HSE06 predicts that a (100) slab of Pt5W (space group Cmmm) (7.8 Å film) has a calculated energy band gap of 0.00 eV.
HSE06 predicts that a (001) slab of As2Cd (space group P41212) (15.4 Å film) has a calculated energy band gap of 1.80 eV. In experiments on bulk As2Cd (I4122), the band gap is 1.0 eV (298 K).